DFT results

r²SCAN+rVV10 predicts that a freestanding Ga2O3 membrane with (-201) faces and 2 cation layers, taken from the β polymorph (C2/m) (indices based on a 12.2 × 3.0 × 5.8 Å unit cell, bare surfaces) (remark: not checked against measurements; the film left that phase as it relaxed, and what it became depends on the search) has a mean cation Bader charge in cation layer 1 (counted from the face with the higher vacuum level) of 1.90 e and a mean cation Bader charge in cation layer 2 (counted from the face with the higher vacuum level) of 1.92 e.
PBEsol ΔSCF on r²SCAN+rVV10 geometries gives an F atom (bonded to Al of the surface; one of 2 alike) of reacted ClF3 (split into Cl (on Al and Ni) and 3 × F (on Al)) on clean NiAl(110) (adsorbate coverage of 1.08 per nm²) (remark: not checked against measurements; other products may be lower) a core-level F 1s binding-energy shift (relative to F bonded to Cl in gaseous ClF3, the mean over its unlike such atoms, after adding the adsorbate-free surface's work function) of -4.98 eV.
PBEsol ΔSCF on r²SCAN+rVV10 geometries gives a C atom (in CH3Ga; bonded to 3 H and Ga) of reacted GaMe3 (split into CH3Ga (on Rh) and 2 × CH3 (on Rh)) on uncovered (111) face of rhodium (adsorbate coverage of 1.01 per nm²) (remark: its lab check passed, but had no case like this; other products may be lower) a core-level C 1s binding energy (from the Fermi level, calibrated to one measured line) of 283.84 eV.
r²SCAN+rVV10 predicts that (2,4-dimethylpentadienyl)(ethylcyclopentadienyl)ruthenium adsorbed on amorphous HfO2 with 6.7 OH per nm² (0.84 intact molecules per nm²) (remark: one small patch, and a learned potential made the glass) has a net Bader charge on the adsorbate of 0.04 e and a vacuum level shift on adsorption of -0.40 eV.
transition-state theory on optB88-vdW//r²SCAN+rVV10 gives the reaction O-H* + Hf(NEtMe)4 → O-Hf(NEtMe)3* + HNEtMe (Hf(NEtMe)4 = tetrakis(ethylmethylamido)hafnium) at a full inhibitor layer of butylphosphonic acid (bound by BuPO3H2 + OH* → PC4H10O3* + H2O; 3.4 per nm²) on amorphous SiO2 with 4.1 OH per nm² (1.45 nm² cell, gas at 10 Pa) (remark: not checked against measurements; from a constrained structure, not a true saddle; one patch of a glass that a learned potential made; the final products' energy is unknown; the slab has a lower form; with estimated vibrations) a log10 of the net rate per site in s⁻¹, ignoring competing reactions (150 °C) of -59.1, a log10 of the net rate per site in s⁻¹, ignoring competing reactions (250 °C) of -49.3 and a log10 of the net rate per site in s⁻¹, ignoring competing reactions (350 °C) of -42.7.
r²SCAN+rVV10 gives the reaction O-Sn(OMe)3* + H2O → O-Sn(OH)(OMe)2* + MeOH (co-reactant's ligand exchange; following O-H* + Sn(OMe)4 → O-Sn(OMe)3* + MeOH; the grafted Sn is bonded to one O and one OH of the surface) on amorphous InGaZnO4 with 6.9 OH per nm² (1.16 nm² cell) (remark: one patch of a glass that a learned potential made) a zero-point correction to the activation barrier (from the adsorbed state) of -0.04 eV, a zero-point correction to the transition-state energy (relative to the separated reactants) of 0.08 eV, a zero-point correction to the adsorption energy before reaction of 0.12 eV and a zero-point correction to the reaction energy (from the separated reactants to the separated products) of 0.09 eV.
DFT (r2SCAN) gives an O atom (bonded to 3 In and 1 Ga; to 2 In and 1 Ga without the defect; 3.86 Å from the defect) at interstitial H (charge -1; as a hydroxyl; nearest metals Ga at 2.5 Å, In at 2.6 Å, In at 2.9 Å, Ga at 3.0 Å and In at 3.1 Å) in In-Ga-O in the amorphous phase (In:Ga at. ratio 3:1) (remark: not checked against measurements; a learned potential made the glass; metals trap two of the electrons, and in HSE06 such forms are almost never as stable as charge +1; without the cell's charged background, about 0.2 eV higher per unit of positive charge; with the core hole its sign may differ) an initial-state O 1s binding-energy shift (relative to its element's mean in the defect-free film) of 0.40 eV and an initial-state O 1s binding-energy shift (relative to the same atom without the defect) of 0.45 eV.
DFT-PBEsol predicts that wurtzite Al0.75Sc0.25N with 8.33% Y on the cation sublattice ((0001)-oriented film at +2% biaxial strain, single Al32Sc12Y4N48 special quasirandom structure, monodomain) (remark: the same calculation in r2SCAN+rVV10 missed its lab check) has a piezoelectric constant d33,f of a clamped film (along its normal) of 19.50 pm/V.
HSE06 on r²SCAN+rVV10 geometries gives GaN, layered hexagonal, buckling suppressed by constraint, La dopant on 16.7% of cation sites (ε_xx = ε_yy = -2% referred to the wurtzite phase's (0001) plane, one SQS realization, Ga40La8N48) (remark: not checked against measurements) a highest filled level relative to the wurtzite film's (aligned at the anions) of 0.12 eV and a lowest empty level relative to the wurtzite film's (aligned at the anions) of -0.39 eV.
r²SCAN+rVV10 gives Ce-doped polar orthorhombic ZrO2 (Pca2₁) with Ce on 9.38% of cation sites (zero external stress, single Zr29Ce3O64 SQS cell, concerted ferroelectric switching by O migration across the cation layers via Pbcm) (remark: this method missed its lab check; real films switch at far lower fields) an intrinsic coercive field from the path's steepest slope (forward) of 13.1 MV/cm and an intrinsic coercive field from the path's steepest slope (backward) of 13.0 MV/cm.
CCSD(T)//ωB97X-D3(BJ) gives H⁻ production by DEA to gas-phase SiH2(NSi2H6) with SiH(NSi2H6) as the neutral fragment (remark: not checked against measurements) a thermochemical threshold energy at 0 K of 1.58 eV.
CCSD(T)//ωB97M-V gives the gas-phase reaction Cu(OiPr) → Cu(OH) + propene (remark: not checked against measurements) an activation enthalpy at 298 K (one step) of 228.4 kJ/mol.